First-principles data

NbMoC2 [P-6] | HSE06 (remark: doubtful: it includes the strain energy of another functional's geometry) | E − E(P-62m ordering) -0.012 meV atom⁻¹
Ba2PbBr3I3 [P3] | PBEsol | E − E(P-62m ordering) -2.840 meV atom⁻¹